Ba2Cu2CoO2S2 [I4/mmm] / r2SCAN / magnetic moment: 0.00 Bohr magnetons per atom
FeGa [P4/mmm] / r2SCAN+rVV10 / magnetic moment: 0.00 Bohr magnetons per atom
NaCo3O6 [#5] / r2SCAN+U / magnetic moment: 0.00 Bohr magnetons per atom
Cu2BeSnTe4 [#121] / r2SCAN / magnetic moment: 0.00 Bohr magnetons per atom